Calculated properties

With HSE06, we obtain for Mg2Pb5S5Se2 [Cm] an onset of strong absorption (10 per μm) of 2.502 eV, a reflectance at 589 nm of 35.21 %, a refractive index at 589 nm of 3.914, an extinction coefficient at 589 nm of 0.130, a refractive index at 193 nm of 1.174 and an extinction coefficient at 193 nm of 1.737.
With PBEsol, we obtain for tetragonal InZr4Hf [P4/mmm, no. 123] an elastic constant C33 of 121.7 GPa, an elastic constant C44 of 46.50 GPa, a Poisson's ratio (Hill average) of 0.350, a longitudinal speed of sound in a polycrystal of 4.176 km/s, a transverse speed of sound in a polycrystal of 2.003 km/s and an elastic Debye temperature of 239.5 K.
With LDA, we obtain for MoWTe4 [P-6m2] a mean electron effective mass of 0.49 electron masses.
With PET-MAD-S 1.6 (machine-learned potential), we obtain for monoclinic InLaNa2Se4 [P2/m, no. 10] a shear modulus (Hill average) of 23.80 GPa, a Young's modulus (Hill average) of 59.27 GPa, a Poisson's ratio (Hill average) of 0.245, a longitudinal speed of sound in a polycrystal of 3.809 km/s, a transverse speed of sound in a polycrystal of 2.214 km/s and an elastic Debye temperature of 245.9 K.
Calculations on orthorhombic InCa2 [Pnma, no. 62] (+1% biaxial strain in the (001) plane) with PET-MAD-S 1.6 (machine-learned potential) yield an energy relative to the unstrained cell of 1.111 meV/atom and a mean in-plane stress, positive in tension of 0.546 GPa.
With r2SCAN, we obtain for ZrSi2O6 [C222] (at 5 GPa) a mean electron effective mass of 0.58 electron masses.
Calculations on rhombohedral HgMg4S5 [R-3m, no. 166] with PBEsol yield a hole mass (harmonic mean over directions) of 0.613 m_e.
Calculations on cubic Lu2SbTe [Fd-3m, no. 227] with PET-MAD-S 1.6 (machine-learned potential) yield a formation energy of -1.33 eV per atom.
With PET-MAD-S 1.6 (machine-learned potential), we obtain for monoclinic Bi2GaIn [C2/m, no. 12] (+2.4% biaxial strain in the (001) plane) an energy relative to the unstrained cell of 4.854 meV/atom and a mean in-plane stress, positive in tension of 1.064 GPa.
With rigid-ion Morse (force field), we obtain for SnSiO4 [Cc] (+1.5% shear strain between [001] and [010]) (remark: doubtful: it relaxed to a cell whose proportions differ from the given one's by over 8%) an energy relative to the unstrained cell of -0.094 meV/atom and a shear stress of -0.118 GPa.
Calculations on monoclinic Cu4Ag3Ru [P2/m, no. 10] with r2SCAN yield a volume of 14.0 Å³ per atom.
With rVV10, we obtain for C6H4BCl3N2Te [C2/m] a bulk modulus of 14 GPa.
With PBEsol, we obtain for hexagonal GaB2As3 [P63mc, no. 186] (+1% biaxial strain in the (0001) plane) a volume of 16.6 Å³ per atom.
Calculations on tetragonal IrCoFe6Ti8 [I4/mmm, no. 139] with PBEsol yield a calculated band gap of 0.00 eV.
With Tersoff (force field), we obtain for trigonal SiGe3 [P3m1, no. 156] (+3% biaxial strain in the (0001) plane) an energy relative to the unstrained cell of 22.38 meV/atom and a mean in-plane stress, positive in tension of 5.187 GPa.
Calculations on tetragonal CaBeO2 [I-42d, no. 122] (+1.5% biaxial strain in the (001) plane) with PBEsol yield a volume of 10.1 Å³ per atom.
Calculations on orthorhombic Al2SnO4 [Cmcm, no. 63] with PBEsol+D3 (remark: doubtful: it includes the strain energy of another functional's geometry) yield a formation energy of -2.32 eV per atom.
With EAM (force field), we obtain for dhcp Al [P63/mmc] (+1.5% biaxial strain in the (0001) plane) an energy relative to the unstrained cell of 2.734 meV/atom and a mean in-plane stress, positive in tension of 1.751 GPa.
Calculations on rhombohedral PdPtGe2Si2 [R-3m, no. 166] with MACE-MPA-0 (machine-learned potential) yield an elastic constant C44 of 16.58 GPa, a Poisson's ratio (Hill average) of 0.434, a longitudinal speed of sound in a polycrystal of 4.277 km/s, a transverse speed of sound in a polycrystal of 1.456 km/s and an elastic Debye temperature of 189.5 K.
With PBEsol, we obtain for tetragonal Y2Ba2Si2O [I4/mmm, no. 139] a formation energy of -1.33 eV per atom.
With r2SCAN, we obtain for tetragonal manganese molybdate [P4/nbm, no. 125] (on the lattice of CaMoO4) a mean distance to the nearest neighbour of 1.910 Å and a mean distance from the Mn site to its 8 nearest neighbours of 2.442 Å.
Calculations on monoclinic Sc3LuLi4Te8 [C2/m, no. 12] with SCAN yield a mean electron effective mass of 0.40 electron masses.
With MS-B86bl, we obtain for Ta5Sb [P-62m] a density of states within about 0.2 eV of the Fermi level of 0.910 states/eV per atom and an energy relative to the P2/m structure of 229.7 meV/atom.
Calculations on trigonal CoRu7W2 [P3m1, no. 156] (+4.5% shear strain between [1-100] and [0001]) with BEEF-vdW yield a calculated band gap of 0.00 eV.